Simulation summary

Ti-Cu-Ga compound TiCu₂Ga [No. 123]
functional: r2SCAN+SOC
atomic volume: 13.7 Å³/atom

MgHg₃O₄ (magnesium mercury oxide) [No. 47]
functional: MACE-MPA-0 (machine-learned potential)
remark: doubtful: it relaxed to a cell whose proportions differ from the given one's by over 8%
arithmetic mean of the Voigt and Reuss shear moduli: 22.64 GPa
E_VRH: 61.83 GPa
Poisson's ratio from the Hill-averaged bulk and shear moduli: 0.366
longitudinal wave velocity of the polycrystalline aggregate: 3.301 km/s
v_t (polycrystal): 1.520 km/s
θ_D from the mean sound velocity: 208.5 K

SnSi₇ (tin silicide) [No. 25], at 1.5 GPa
functional: HSE12
calculated band gap: 1.00 eV

FeSi2 [P4/mmm], +1% uniaxial strain along [001]
functional: HSE
calculated band gap: 0.00 eV
experimental value: unstrained FeSi2 (orthorhombic β, Cmce): band gap 0.85 eV (298 K, direct)

In₄Ga₃P₃As₄ [No. 160], +3% uniaxial strain along [0001]
functional: PET-OMat-S (machine-learned potential)
remark: without LO-TO splitting
highest Γ-point phonon frequency: 324 1/cm

NaYAs₂O₇ [No. 5], +2% uniaxial strain along [100], other dimensions held
functional: r²SCAN
strain-induced change in total energy: 2.136 meV atom⁻¹
axial stress under uniaxial loading (tensile positive): 2.350 GPa

SiO₂ [No. 72], -3.6% biaxial strain in the (010) plane
functional: r²SCAN
length of lattice vector a: 4.675 angstrom
unit-cell edge length b: 10.93 angstrom
unit cell dimension c: 8.608 angstrom
theoretical density: 2.721 g/cm³
average nearest-neighbor distance: 1.603 angstrom
shortest center-to-vertex distance in the Si coordination polyhedron: 1.599 angstrom
experimental value: unstrained SiO2 (hexagonal quartz-like): density 2.65 g/cm³

K₃LuBrCl₅ [No. 1]
functional: r²SCAN
atomic volume: 32.5 Å³/atom

TeSe₂ [No. 166], +1.5% uniaxial strain along [1-100], other dimensions held
functional: HSE06+D3
calculated direct band gap: 0.613 eV
strain-induced change in total energy: 1.621 meV atom⁻¹
axial stress under uniaxial loading (tensile positive): 1.194 GPa

marcasite FeS₂ [No. 58], +1.5% biaxial strain in the (001) plane
functional: GGA-PBEsol
strain-induced change in total energy: 6.482 meV atom⁻¹
mean in-plane stress σ_∥ (positive = tensile): 5.342 GPa

In₂Ga₂AsSb₃ [No. 25], +1% biaxial strain in the (100) plane
functional: GGA-PBEsol
lowest ω_opt(Γ) (< 0 if imaginary): 38.15 1/cm

Ga₂Al₃Sb₅ (gallium aluminum antimonide) [No. 5]
functional: PET-OMAD-S (machine-learned potential)
bulk modulus B: 48 GPa